Simulation summary

Crystal  Symmetry  Theory  Result
In2GaAl2N5  I-4m2  DFT-r2SCAN  wavenumber of the lowest-lying optical phonon at the Brillouin zone centre (negative if imaginary) 91.37 cm^-1; direction-averaged lattice contribution to the thermal conductivity at 300 K 74.68 W m-1 K-1; κL (⊥ c, 300 K) 93.08 W m-1 K-1; isotopically pure lattice thermal conductivity κ_pure at 300 K, averaged over x, y and z 77.19 W m-1 K-1
Ti3ZnN  Pm-3m  WC  DOS within ~0.2 eV of EF 0.699 states/eV per atom